Computed values

DD-r2SCAN gives Bi_Si-C_Si in c-Si (in its lowest form at each charge) a lowest principal elastic dipole moment at charge 0 (positive sign: defect expands the lattice) of -7.7 eV, an intermediate eigenvalue of the elastic dipole tensor in charge state 0 (positive for lattice expansion) of -7.7 eV and an elastic dipole tensor, max. principal value (q = 0, > 0 for expansion) of 4.3 eV. DD-r2SCAN gives W_Hf-Y_Zr in ordered Hf0.5Zr0.5O2 (space group No. 7) (an ordered alloy, in its lowest form at each charge) (remark: the supercell may bias an open shell's anisotropy; not checked against measurements) a P_min (q = -1, EF at VBM), lowest principal value of the elastic dipole tensor Pij (P > 0 for expansion) of 2.0 eV, an intermediate principal value of the force dipole tensor (elastic dipole, positive for dilation of the crystal) in the -1 charge state, EF at the valence band top of 6.7 eV and a largest elastic dipole eigenvalue at charge -1, Fermi energy at the valence-band maximum (positive if the lattice expands) of 10.4 eV. DFT (r2SCAN) predicts that Cd_Ga-Vac_P in cubic GaP (in its lowest form at each charge) (remark: not checked against measurements) has a lowest principal elastic dipole moment at charge 0 (positive sign: defect expands the lattice) of -10.0 eV, an intermediate eigenvalue of the elastic dipole tensor in charge state 0 (positive for lattice expansion) of -3.4 eV and an elastic dipole tensor, max. principal value (q = 0, > 0 for expansion) of -3.4 eV. DFT (r2SCAN) predicts that Mn on Ga's site next to S on N's site in wurtzite GaN (space group P63mc) (in its lowest form at each charge) (remark: not checked against measurements) has a P_min (q = +1, EF at VBM), lowest principal value of the elastic dipole tensor Pij (P > 0 for expansion) of 13.6 eV, an intermediate principal value of the force dipole tensor (elastic dipole, positive for dilation of the crystal) in the +1 charge state, EF at the valence band top of 15.0 eV and a largest elastic dipole eigenvalue at charge +1, Fermi energy at the valence-band maximum (positive if the lattice expands) of 21.3 eV. DFT (r2SCAN) gives interstitial Pd in hexagonal La2O3 (space group P-3m1) (in the lowest form on its migration path) (remark: a rival form or path lies close; not checked against measurements) a lowest principal elastic dipole moment at charge 0 (positive sign: defect expands the lattice) of 12.9 eV, an intermediate eigenvalue of the elastic dipole tensor in charge state 0 (positive for lattice expansion) of 13.8 eV and an elastic dipole tensor, max. principal value (q = 0, > 0 for expansion) of 25.5 eV. HSEsol gives Mg on Si's site next to interstitial Na in α-quartz SiO2 (space group P3221) (in its lowest form at each charge) (remark: the supercell may bias an open shell's anisotropy; depends on the cell's size; not checked against measurements) a lowest principal elastic dipole moment at charge 0 (positive sign: defect expands the lattice) of -2.6 eV, an intermediate eigenvalue of the elastic dipole tensor in charge state 0 (positive for lattice expansion) of 7.5 eV and an elastic dipole tensor, max. principal value (q = 0, > 0 for expansion) of 15.8 eV. hybrid DFT (HSE06) gives Ga_Sn-Sb_Sn in rutile SnO2 (space group No. 136) (in its lowest form at each charge) (remark: the pair may not be bound; the supercell may bias an open shell's anisotropy; not checked against measurements) a P_min (q = +2, EF at VBM), lowest principal value of the elastic dipole tensor Pij (P > 0 for expansion) of -12.4 eV, an intermediate principal value of the force dipole tensor (elastic dipole, positive for dilation of the crystal) in the +2 charge state, EF at the valence band top of -7.3 eV and a largest elastic dipole eigenvalue at charge +2, Fermi energy at the valence-band maximum (positive if the lattice expands) of 2.2 eV. DFT (PBEsol) gives S on Ru's site in B2 RuAl (space group Pm-3m) (remark: not checked against measurements) a lowest eigenvalue of the elastic dipole tensor (positive for lattice expansion) of 4.8 eV, an intermediate principal elastic dipole component (sign convention: positive = expansive) of 4.8 eV and a largest eigenvalue of the defect force-dipole tensor (positive when the defect expands the lattice) of 9.6 eV. hybrid DFT (HSE06) predicts that the point defect Si_i in zinc-blende BAs (in the lowest form on its migration path) (remark: a rival form or path lies close; not checked against measurements) has a lowest principal elastic dipole moment at charge 0 (positive sign: defect expands the lattice) of 15.4 eV, an intermediate eigenvalue of the elastic dipole tensor in charge state 0 (positive for lattice expansion) of 20.6 eV and an elastic dipole tensor, max. principal value (q = 0, > 0 for expansion) of 38.7 eV. DFT (r2SCAN) gives F_O-Zr_Hf in monoclinic HfO2 (in its lowest form at each charge) (remark: not checked against measurements) a P_min (q = -1, EF at VBM), lowest principal value of the elastic dipole tensor Pij (P > 0 for expansion) of 1.6 eV, an intermediate principal value of the force dipole tensor (elastic dipole, positive for dilation of the crystal) in the -1 charge state, EF at the valence band top of 3.7 eV and a largest elastic dipole eigenvalue at charge -1, Fermi energy at the valence-band maximum (positive if the lattice expands) of 11.7 eV. hybrid DFT (HSE06) predicts that Mg_Cu-Na_Cu in cubic Cu2O (space group No. 224) (in its lowest form at each charge) (remark: not checked against measurements) has a P_min (q = +1, EF at VBM), lowest principal value of the elastic dipole tensor Pij (P > 0 for expansion) of -10.6 eV, an intermediate principal value of the force dipole tensor (elastic dipole, positive for dilation of the crystal) in the +1 charge state, EF at the valence band top of -7.8 eV and a largest elastic dipole eigenvalue at charge +1, Fermi energy at the valence-band maximum (positive if the lattice expands) of -5.3 eV. hybrid DFT (HSE06) predicts that Hf on Y's site next to interstitial O in cubic Y2O3 (space group Ia-3) (in its lowest form at each charge) (remark: not checked against measurements) has a P_min (q = -1, EF at VBM), lowest principal value of the elastic dipole tensor Pij (P > 0 for expansion) of -2.8 eV, an intermediate principal value of the force dipole tensor (elastic dipole, positive for dilation of the crystal) in the -1 charge state, EF at the valence band top of 0.7 eV and a largest elastic dipole eigenvalue at charge -1, Fermi energy at the valence-band maximum (positive if the lattice expands) of 3.0 eV. DD-r2SCAN predicts that As on Te's site next to interstitial H in zinc-blende CdTe (space group F-43m) (in its lowest form at each charge) (remark: not checked against measurements) has a lowest principal elastic dipole moment at charge 0 (positive sign: defect expands the lattice) of 0.1 eV, an intermediate eigenvalue of the elastic dipole tensor in charge state 0 (positive for lattice expansion) of 0.1 eV and an elastic dipole tensor, max. principal value (q = 0, > 0 for expansion) of 0.7 eV. DFT (r2SCAN) gives Al_Zn-Li_Zn in wurtzite ZnO (space group No. 186) (in its lowest form at each charge) (remark: not checked against measurements) a lowest principal elastic dipole moment at charge 0 (positive sign: defect expands the lattice) of -6.5 eV, an intermediate eigenvalue of the elastic dipole tensor in charge state 0 (positive for lattice expansion) of -6.2 eV and an elastic dipole tensor, max. principal value (q = 0, > 0 for expansion) of -6.1 eV. DD-r2SCAN predicts that N_O-Y_Zr in monoclinic ZrO2 (space group No. 14) (in its lowest form at each charge) (remark: the supercell may bias an open shell's anisotropy; not checked against measurements) has a P_min (q = +1, EF at VBM), lowest principal value of the elastic dipole tensor Pij (P > 0 for expansion) of 7.6 eV, an intermediate principal value of the force dipole tensor (elastic dipole, positive for dilation of the crystal) in the +1 charge state, EF at the valence band top of 12.1 eV and a largest elastic dipole eigenvalue at charge +1, Fermi energy at the valence-band maximum (positive if the lattice expands) of 17.6 eV. DD-r2SCAN predicts that Mg on C's site next to O on C's site in C (space group Fd-3m) (in its lowest form at each charge) has a P_min (q = -2, EF at VBM), lowest principal value of the elastic dipole tensor Pij (P > 0 for expansion) of 18.1 eV, an intermediate principal value of the force dipole tensor (elastic dipole, positive for dilation of the crystal) in the -2 charge state, EF at the valence band top of 29.5 eV and a largest elastic dipole eigenvalue at charge -2, Fermi energy at the valence-band maximum (positive if the lattice expands) of 61.7 eV. hybrid DFT (HSE06) predicts that La on Al's site next to La on Al's site in α-Al2O3 (space group R-3c) (in its lowest form at each charge) (remark: the supercell may bias an open shell's anisotropy; not checked against measurements) has a P_min (q = +1, EF at VBM), lowest principal value of the elastic dipole tensor Pij (P > 0 for expansion) of 43.3 eV, an intermediate principal value of the force dipole tensor (elastic dipole, positive for dilation of the crystal) in the +1 charge state, EF at the valence band top of 59.7 eV and a largest elastic dipole eigenvalue at charge +1, Fermi energy at the valence-band maximum (positive if the lattice expands) of 67.5 eV. DD-r2SCAN gives the point defect S_Ge in diamond-cubic Ge (in its lowest form at each charge) a lowest principal elastic dipole moment at charge 0 (positive sign: defect expands the lattice) of -2.8 eV, an intermediate eigenvalue of the elastic dipole tensor in charge state 0 (positive for lattice expansion) of -2.8 eV and an elastic dipole tensor, max. principal value (q = 0, > 0 for expansion) of 10.1 eV. hybrid DFT (HSE06) gives N on P's site next to P on In's site in zinc-blende InP (space group F-43m) (in its lowest form at each charge) a lowest principal elastic dipole moment at charge 0 (positive sign: defect expands the lattice) of -18.4 eV, an intermediate eigenvalue of the elastic dipole tensor in charge state 0 (positive for lattice expansion) of -18.4 eV and an elastic dipole tensor, max. principal value (q = 0, > 0 for expansion) of 1.1 eV. hybrid DFT (HSE06) gives Be_Al-Zn_Al in wurtzite AlN (in its lowest form at each charge) (remark: the spin is unsure; not checked against measurements) a lowest principal elastic dipole moment at charge 0 (positive sign: defect expands the lattice) of 1.8 eV, an intermediate eigenvalue of the elastic dipole tensor in charge state 0 (positive for lattice expansion) of 3.3 eV and an elastic dipole tensor, max. principal value (q = 0, > 0 for expansion) of 3.6 eV. DFT (r2SCAN) predicts that Ti_Ga-Vac_Ga in beta-Ga2O3 (in its lowest form at each charge) (remark: the spin is unsure; the supercell may bias an open shell's anisotropy; not checked against measurements) has a P_min (q = +1, EF at VBM), lowest principal value of the elastic dipole tensor Pij (P > 0 for expansion) of -6.5 eV, an intermediate principal value of the force dipole tensor (elastic dipole, positive for dilation of the crystal) in the +1 charge state, EF at the valence band top of 0.6 eV and a largest elastic dipole eigenvalue at charge +1, Fermi energy at the valence-band maximum (positive if the lattice expands) of 3.4 eV. DD-r2SCAN gives B_Si-Vac_O in sinoite (Si2N2O) (in its lowest form at each charge) (remark: not checked against measurements) a P_min (q = -1, EF at VBM), lowest principal value of the elastic dipole tensor Pij (P > 0 for expansion) of -5.9 eV, an intermediate principal value of the force dipole tensor (elastic dipole, positive for dilation of the crystal) in the -1 charge state, EF at the valence band top of -4.5 eV and a largest elastic dipole eigenvalue at charge -1, Fermi energy at the valence-band maximum (positive if the lattice expands) of 3.4 eV. hybrid DFT (HSE06) gives Si_As-Li_i in zinc-blende GaAs (in its lowest form at each charge) a lowest principal elastic dipole moment at charge 0 (positive sign: defect expands the lattice) of 2.6 eV, an intermediate eigenvalue of the elastic dipole tensor in charge state 0 (positive for lattice expansion) of 2.6 eV and an elastic dipole tensor, max. principal value (q = 0, > 0 for expansion) of 3.2 eV. DFT (PBEsol) predicts that W_Ta-Vac_Ta in theta-TaN (in the lowest form on its migration path) (remark: a rival form or path lies close; not checked against measurements) has a lowest eigenvalue of the elastic dipole tensor (positive for lattice expansion) of -24.2 eV, an intermediate principal elastic dipole component (sign convention: positive = expansive) of -7.1 eV and a largest eigenvalue of the defect force-dipole tensor (positive when the defect expands the lattice) of -6.9 eV.